r²SCAN run on SnPt2Sb(21-30) (P-6m2) finished: surface energy = 0.93 J/m^2
r²SCAN run on Ni4B3(1 0 -2) (P21/c), no spin finished: surface energy = 2.22 J/m^2
r²SCAN run on Re2N3(0 1 0) (Cmcm) finished: surface energy = 0.48 J/m^2
r2SCAN+rVV10 run on Cd4Rb3CsCl12(1 0 1) (Pm) finished: surface energy = 0.30 J/m^2
r2SCAN+rVV10 run on cubic GaSb(3 3 1) (remark: may be polar) finished: surface energy = 0.85 J/m^2
r²SCAN run on Ga2Ni(0 1 1) (Immm), no spin finished: surface energy = 1.30 J/m^2
r²SCAN run on CoFeTa(0 1 0) (Imma) finished: surface energy = 2.82 J/m^2
r²SCAN run on SiO2(0 1 3) (P212121) finished: surface energy = 2.04 J/m^2; vs experiment: SiO2 (phase not stated): mean surface energy 0.287 J/m²
r²SCAN run on YZr3N4 (P63mc), (10-11) surface finished: surface energy = 1.97 J/m^2
r2SCAN+rVV10 run on CuMg2ScTe4 (I-4), (213) surface (remark: may be polar) finished: surface energy = 0.54 J/m^2
r²SCAN run on Sn5Ga3Cu3Ir8Ta8(10-14) (R3m) (remark: may be polar) finished: surface energy = 2.12 J/m^2
r²SCAN run on TaHfYB6(11-21) (P-6m2) finished: surface energy = 2.56 J/m^2
r²SCAN run on ZnPt2(1 0 -2) (P2/m) finished: surface energy = 1.59 J/m^2
r²SCAN run on Ni2Ta3Hf(0 1 1) (Fmm2), no spin finished: surface energy = 2.78 J/m^2
r²SCAN run on Sn2Sr2BaO7(1 1 1) (P42/mnm) finished: surface energy = 1.13 J/m^2
r2SCAN+rVV10 run on cubic antiperovskite SnSr3O(1 1 0) finished: surface energy = 0.85 J/m^2
r²SCAN run on Cd3SiO5(1 0 1) (P4/nmm) finished: surface energy = 0.94 J/m^2
r²SCAN run on La3AsSe3(10-14) (R3c) finished: surface energy = 0.80 J/m^2
r2SCAN+rVV10 run on Sn2Zn5Si3N10(3 1 0) (I-4) finished: surface energy = 2.22 J/m^2
r²SCAN run on MgSc8S14H6Se2(0 1 0) (C2) finished: surface energy = 0.46 J/m^2
r²SCAN run on Nb8Zr3C7(10-13) (P-3m1) finished: surface energy = 2.69 J/m^2
PBEsol run on In2La5K2Te6(10-15) (P-3m1) finished: surface energy = 0.45 J/m^2
r2SCAN+rVV10 run on inverse perovskite Ba3GeO(1 0 0) (Pnma) finished: surface energy = 0.58 J/m^2
r²SCAN run on Ca9Si4O18(1 0 -1) (P21/c) (remark: may be polar) finished: surface energy = 1.26 J/m^2